Compound  Symmetry  System  Method  Remark  Result
ruthenium monoboride (RuB)  I41md, #109  (110) slab, 6.0 Å slab  optPBE-vdW  doubtful: it includes the strain energy of another functional's geometry  surface formation energy 2.83 J/m2
ordered Cd0.8Zn0.2S  -  (010)-oriented film, slab thickness ca. 10 Å, Miller indices {110} referred to the underlying cubic lattice  HSEsol  -  electron affinity χ 3.99 eV
Ge3Si3N8  Cc  neutral Ge vacancy (site 1 of 3), 28-atom cell  LAK  -  calculated widest band gap in the vicinity of the Fermi level 2.890 eV; calculated gap between the highest occupied and lowest unoccupied levels 0.777 eV
Al1 O4 W1  Cmmm, #65  Sb-for-W substitution (SbW), 1 in every 4 substituted  PBEsol  doubtful: two programs disagree under PBEsol  substitutional energy 2.19 eV
Mo1 N3 Y1(001) surface  C2/c, #15  5.8 Å slab  HISS+SOC  doubtful: it includes the strain energy of another functional's geometry  surface formation energy 1.37 J/m2
ordered Mg0.125Zn0.875O  C2, #5  neutral O vacancy (VO) (site 3 of 4), 32-atom simulation cell, with respect to the elemental phases  WC  doubtful: it includes the strain energy of another functional's geometry  E_f 4.44 eV
As1 B2 In1 P2(11-20) surface  P3m1, #156  3.5 Å slab  r²SCAN+SOC  doubtful: it includes the strain energy of another functional's geometry  surface formation energy 0.37 J/m2
Cu2 Zn1 Zr2  P4/mbm, #127  neutral Zr vacancy (VZr), 30-atom simulation cell, with respect to the elemental phases  r²SCAN+SOC  doubtful: it includes the strain energy of another functional's geometry  E_f 2.83 eV